First-principles data

An Al_C center in 4H-silicon carbide (on the hexagonal site of C, net spin 1 μB at charge 0 and 0 μB at charge -1, in a metastable form at charge -1) was studied in HISS (remark: the same atoms are lower as another defect; from an extrapolated curve; such barriers missed their lab check, and real ones can be far lower), where its classical capture barrier from the configuration-coordinate curves (hole capture at charge -1) equals 2.23 eV. Ge on Hf's site in HfZrO4 in Pc (net spin 1 μB at charge -1 and 0 μB at charge -2) was studied in r²SCAN (remark: one charge is never the lowest (negative U); such barriers missed their lab check, and real ones can be far lower), where its classical capture barrier from the configuration-coordinate curves (electron capture at charge -1) equals 0.05 eV and its Marcus capture barrier (electron capture at charge -1) equals 0.04 eV. Within r²SCAN, a N_O center in anatase titanium dioxide (net spin 0 μB at charge +1 and 1 μB at charge 0, in a metastable form at charge +1) (remark: one charge is never the lowest (negative U); a lower electronic state was found; the host also self-traps holes; such barriers missed their lab check, and real ones can be far lower) is found to have a classical capture barrier from the configuration-coordinate curves (hole capture at charge 0) of 0.14 eV and a Marcus capture barrier (hole capture at charge 0) of 0.14 eV. N on Si's site next to Pt on Si's site in diamond cubic Si in Fd-3m (net spin 0 μB at charge +1 and 1 μB at charge 0) was studied in r²SCAN (remark: one charge is never the lowest (negative U); from an extrapolated curve; such barriers missed their lab check, and real ones can be far lower), where its classical capture barrier from the configuration-coordinate curves (hole capture at charge 0) equals 0.17 eV.